{"formula": "cubic BaSrZrPbO₆", "sg": "F4̄3m", "xc": "DFT (PBE)", "remark": "doubtful: it includes the strain energy of another functional's geometry", "energy of mixing from Ba2ZrPbO6 and Sr2ZrPbO6 in the Fm-3m structure [meV/atom]": 2.268}